Task: estimate the DFT (r2SCAN) result for Ta$_{11}$Ru(0 0 1) (space group Immm, No. 71) (20.6 Å thick).
Answer: work function 4.84 eV

Q: What does hybrid DFT (HSE06) give for ZnGa$_2$S$_2$TeSe (space group P1, No. 1)?
A: The calculated band gap is 2.47 eV.

Q: What does DFT (r2SCAN) give for Ti$_2$Ta$_4$Nb(0 1 0) (space group P$\bar{1}$, No. 2) (6.1 Å thick)?
A: The surface energy is 2.55 J/m².

Task: estimate the hybrid DFT (HSE06) result for FeIrB(0 1 0) (space group Fdd2, No. 43) (9.7 Å thick).
Answer: work function 5.22 eV

Task: estimate the SCAN+rVV10 result for the point defect $\mathrm{Sn_{Sb}}$ in Ti$_{10}$Al$_3$Sb$_3$ (space group P$\bar{6}$2m, No. 189) (on 1 of 6 sublattice sites).
Answer: density of states within about 0.4 eV of the Fermi level 0.791 states/eV per atom

Task: estimate the DFT (r2SCAN) result for the (010) surface of YSc2Hf3N6 (space group C2/m) (14.4 Å film).
Answer: mean distance to the nearest neighbour 2.189 Å, distance between the film's outermost nuclei 12.79 Å and shortest distance between two atoms 2.100 Å

Q: What does DFT (r2SCAN) give for a neutral Al interstitial in Ba3Au4Al4 (space group I-42m) (33-atom cell)?
A: The largest shift of a host atom is 1.041 Å.

Q: What does DFT (PBEsol) give for the point defect $\mathrm{Ga_{As}}$ in Ti$_4$As$_3$ (space group I$\bar{4}$3d, No. 220) (on 1 of 12 sublattice sites)?
A: The density of states within about 0.4 eV of the Fermi level is 0.728 states/eV per atom.

Q: What does hybrid DFT (HSE06) give for Pd$_3$In(1 0 0) (space group Pmmn, No. 59) (4.6 Å thick)?
A: The calculated band gap is 0.00 eV.

Task: estimate the BLYP result for the point defect $\mathrm{V_{I}}$ (q = 0) (site 1 of 2) in Y$_7$CoI$_{12}$ (space group R$\bar{3}$, No. 148) (40-atom supercell).
Answer: calculated gap between filled and empty levels 0.081 eV

Q: What does TM give for RuCo$_2$Ni$_3$Al$_6$ (space group Pmm2, No. 25)?
A: The density of states within about 0.4 eV of the Fermi level is 0.381 states/eV per atom, the spin polarisation near the Fermi level is 10.24 % and the largest spin moment on one atom is 0.727 μB.

Q: What does DFT (r2SCAN) give for Y$_4$RuIr$_2$ (space group R$\bar{3}$m, No. 166)?
A: The density of states within about 0.4 eV of the Fermi level is 0.517 states/eV per atom.